{"formula": "GeSi2O6", "sg": "C2/c", "case": "Ga_Ge, 1/4 substitution", "xc": "r2SCAN", "substitution energy [eV]": 2.2}
{"formula": "Pd4Zn2GaSn", "sg": "P4/mmm", "case": "Cd_Zn (14-fold site), 1/8 substitution", "xc": "r2SCAN+rVV10", "remark": "doubtful: it includes the strain energy of another functional's geometry", "substitution energy [eV]": 0.1}
{"formula": "TiNb2", "sg": "I4/mmm", "case": "Ta_Ti, 1/9 substitution", "xc": "optB86b-vdW", "remark": "doubtful: it includes the strain energy of another functional's geometry", "substitution energy [eV]": -0.1}
{"formula": "Zr5Ge3", "sg": "P63/mcm", "case": "Sb substituting for Ge, 1 in 12", "xc": "BEEF-vdW", "remark": "doubtful: it includes the strain energy of another functional's geometry", "substitution energy [eV]": 0.4}
{"formula": "Mg4LaZn8", "sg": "C2/m", "case": "Cd_Mg, 1/8 substitution", "xc": "PBEsol", "substitution energy [eV]": 0.0}
{"formula": "GeSiC3", "sg": "R-3m", "case": "Al_Si, 1/8 substitution", "xc": "LDA", "remark": "doubtful: it includes the strain energy of another functional's geometry", "substitution energy [eV]": 0.8}
{"formula": "KC", "sg": "I4_1/acd", "case": "B_C, 1/16 substitution", "xc": "r2SCAN", "substitution energy [eV]": 2.4}
{"formula": "SrScPO", "sg": "Pmc21", "case": "S substituting for O, 1 in 8", "xc": "MACE-MPA-0 (machine-learned potential)", "substitution energy [eV]": 3.2}
{"formula": "AsSe2", "sg": "C2/m", "case": "Bi substituting for Se (next to 1 Se), 1 in 24", "xc": "HSE06+D3(BJ)", "remark": "doubtful: it includes the strain energy of another functional's geometry", "substitution energy [eV]": 0.7}
{"formula": "YAgS2", "sg": "P2/m", "case": "Cd_Ag, 1/8 substitution", "xc": "vdW-DF3-opt2", "remark": "doubtful: it includes the strain energy of another functional's geometry", "substitution energy [eV]": 0.6}
{"formula": "L21 Co2FeAl", "case": "Sn_Al, 1/8 substitution", "xc": "HSE06", "remark": "doubtful: it includes the strain energy of another functional's geometry", "substitution energy [eV]": 1.0}
{"formula": "ordered W0.5Mo0.5SSe", "case": "N_S (next to 2 Mo and 1 W) in a sheet, 1/12 substitution", "xc": "PBEsol", "substitution energy [eV]": 1.8}